Simulation summary

HSE06 hybrid DFT gives MgZnGe2As4 [Pc] (remark: without LO-TO splitting) a highest phonon wavenumber at q = 0 (without LO–TO splitting) of 306 cm^-1.
DFT-LDA gives CaYPt2 [P4/mmm] a mean density of states in a window of roughly ±0.2 eV centred on EF of 0.435 states/eV per atom and a Fermi-surface average of vF of 6.821 10⁵ m/s.
PET-OMAD-S (machine-learned potential) gives Pd3Si2 [P-3m1] an E_form of -0.54 eV/atom.
HSE06 hybrid DFT gives WPd2 [Immm] (biaxially strained by +3% in the (001) plane) a lowest Γ-point phonon frequency excluding acoustic modes (imaginary reported as negative) of 99.11 cm^-1.
r2SCAN meta-GGA predicts that Ba2CuZn [R3m] (pressurized to 3 GPa) has a (V − V0)/V0 of -15.97 %.
DFT (PBEsol) predicts that WC-type niobium(III) nitride (remark: doubtful) has a room-temperature resistivity of 30.6 uOhm cm. In experiments on NbN (fcc, Fm-3m), the resistivity is 78 μΩ cm.
DFT (PBEsol) gives HfTiVN3 [P3m1] (+1.6% biaxial strain in the (0001) plane) (remark: without LO-TO splitting) a highest phonon wavenumber at q = 0 (without LO–TO splitting) of 577 cm^-1.
optPBE-vdW gives MgScCu [I4mm] a V/N of 19.0 Å³/atom.